DFT results

With DFT (PBEsol), we obtain for a neutral Pd antisite on the Cu site (Pd_Cu) in Cu1 Pd1 Sn4 (space group Fmmm, orthorhombic) (24-site supercell, all Δμ = 0 relative to the elemental phases) a ΔE_f of -1.24 eV. With r2SCAN meta-GGA, we obtain for Ge substituting for C in Ti2C (space group I41/amd) (1 in 8) a substitutional energy of 3.45 eV. Calculations on AgCu2Al5 (space group Cm) with r2SCAN meta-GGA yield an average DOS within approximately ±0.4 eV of the Fermi level of 0.268 states/eV per atom. Calculations on CsRb3F8 (space group Immm) with DFT (PBEsol) (remark: doubtful: the average over energy may be far from the value at the Fermi level itself, and can even change the other way) yield an average DOS within approximately ±0.4 eV of the Fermi level of 0.732 states/eV per atom. Calculations on a neutral P antisite on the Ge site (P_Ge) in a sheet of Ge1 P1 (P-rich environment, 48 atoms per supercell) with DFT (PBEsol) yield a ΔE_f of 0.97 eV. With DFT (PBEsol), we obtain for As1 Na10 O8 P1 Te2 (space group P-4m2, tetragonal) a ⟨ε_∞⟩ of 3.060, a long-wavelength index of refraction (isotropic average) of 1.749 and an optical birefringence (extraordinary minus ordinary) of -0.004. With r2SCAN meta-GGA, we obtain for a neutral Ag antisite on the Al site (Ag_Al) (site 3 of 3) in Ag1 Al8 Y2 (space group P4/mmm, tetragonal) (33-site supercell, all Δμ = 0 relative to the elemental phases) a ΔE_f of -0.23 eV. With DFT (PBEsol), we obtain for a Si-for-Al substitution (Si_Al) in Al1 Cu2 Se4 Zn1 (space group I-42m, tetragonal) (1-in-4 replacement) a substitutional energy of 0.83 eV. With rVV10, we obtain for a freestanding sheet of Hf1 S4 Zr1 (space group C2/c, monoclinic) (2 layers thick) an E_vac − E_VBM of 6.55 eV. Calculations on an As-for-Te substitution (As_Te) (site 6 of 6) in Cd3 Hg1 Te6 Zn2 (space group P3m1, trigonal) (doped with 4.17% arsenic) with r2SCAN meta-GGA (remark: doubtful: the moment doesn't fit the electron count, so bands are partly filled on this k-mesh) yield a total spin magnetic moment of the cell of 0.555 μB and a largest atomic spin magnetic moment of 0.077 μB. Calculations on Cd substituting for In in LaNiIn (space group P31m) (1 in 9) with HSE06 hybrid DFT yield an average DOS within approximately ±0.4 eV of the Fermi level of 0.561 states/eV per atom. Calculations on the (100) surface of SrLaCo (space group Cmcm) (5.9 Å film) with HSE06 hybrid DFT (remark: doubtful: a label or description may not fit the structure that was computed) yield an electron work function of 2.65 eV. Calculations on the (100) surface of TiIrAu (space group C2/m) (4.4 Å film) with HSE06 hybrid DFT yield a calculated electronic band gap of 0.00 eV. Calculations on a freestanding sheet of Al1 Na1 P2 Se6 (space group C2, monoclinic) (1-layer-thick film) with HSE12 (remark: doubtful: differences from other cells or methods may come from unequal k-meshes, smearings or other settings) yield a calculated direct gap E_g,dir of 3.601 eV. Calculations on Sb substituting for Pt in 1T-PtSe2 (space group P-3m1) (1 in 9) with r²SCAN+D3(BJ) yield an a of 3.727 Å, a unit-cell parameter c of 5.440 Å, an average nearest-neighbor distance at the 6-coordinate dopant site of 2.681 Å and a change in cell volume per atom of 3.211 %. With HISS, we obtain for a Re-for-W substitution (Re_W) (site 1 of 2) in Si10 Ta1 W4 (space group I4/mmm, tetragonal) (doped with 25% rhenium) an average DOS within approximately ±0.4 eV of the Fermi level of 0.147 states/eV per atom. With DFT (PBEsol), we obtain for Cu3 Mn1 O4 (space group Fmmm, orthorhombic) (remark: doubtful) an enthalpy of formation of -0.83 eV per atom. Calculations on C2 Ge1 Si1 (space group Cm, monoclinic) with DFT (PBEsol) yield a cell volume per atom of 11.1 Å3/atom. With r2SCAN meta-GGA, we obtain for a freestanding sheet of Ga1 Te1 (space group R-3m, rhombohedral) (3 layers thick) an EA of 3.98 eV. With PBEsol+DMFT, we obtain for B2 Mn2 Y1 (space group I4/mmm, tetragonal) a long-time d-shell moment in the paramagnet (maximum over sites) of 1.109 μB and a largest instantaneous d-electron local moment of 2.214 μB. Calculations on Be2 Hg1 S6 Zn3 (space group C2, monoclinic) with DFT (PBEsol) yield a lowest optical-branch frequency at the BZ center (negative for an imaginary mode) of 54.72 cm-1. With PET-OMat-S (machine-learned potential), we obtain for a Ga-for-Al substitution (Ga_Al) (site 1 of 2) in Al3 In1 P4 (space group P-4m2, tetragonal) (1-in-12 replacement) a substitutional energy of 0.44 eV. Calculations on Sn substituting for P in Zn2MnPN4 (space group Fmm2) (1 in 4) with r2SCAN meta-GGA (remark: doubtful) yield a total spin magnetic moment of the cell of 0.176 μB and a largest atomic spin magnetic moment of 3.687 μB. Calculations on LiLa3Ti4O12 (space group Cm) with r2SCAN meta-GGA yield an average DOS within approximately ±0.4 eV of the Fermi level of 0.321 states/eV per atom.